Simulation summary

formula	space group	functional	result	observed
BaMoO4	I41/amd	DFT (r2SCAN)	VRH shear modulus G 12.79 GPa; Hill-averaged Young's modulus 35.70 GPa; ΔE (vs. I41/a phase) 35.33 meV per atom; ν (Hill average) 0.396; aggregate compressional wave velocity V_P 4.146 km s⁻¹	-
ordered Ga0.5Al0.5As0.5Sb0.5	P3m1	PET-MAD-S 1.6 (machine-learned potential)	VRH shear modulus G 34.75 GPa; Hill-averaged Young's modulus 86.95 GPa; single-crystal elastic constant C11 108.9 GPa; single-crystal elastic constant C12 35.27 GPa; single-crystal elastic constant C13 28.48 GPa; single-crystal elastic constant C33 122.0 GPa	-
rock-salt SnSe	-	DFT-PBEsol	VRH shear modulus G 29.61 GPa; Hill-averaged Young's modulus 75.40 GPa; single-crystal elastic constant C11 144.7 GPa; single-crystal elastic constant C12 10.70 GPa; single-crystal elastic constant C44 15.91 GPa; ν (Hill average) 0.273	SnSe (Pnma): Poisson's ratio 0.37 (ultrasonic pulse echo); SnSe (α, Pnma): shear modulus 16 GPa, Young's modulus 39 GPa
AlInSbBi	Pmm2	DFT-PBEsol	VRH shear modulus G 20.35 GPa; Hill-averaged Young's modulus 52.76 GPa; ν (Hill average) 0.297; aggregate compressional wave velocity V_P 3.454 km s⁻¹; aggregate shear-wave velocity V_S 1.858 km s⁻¹; Debye temperature from elastic wave velocities 192.0 K	-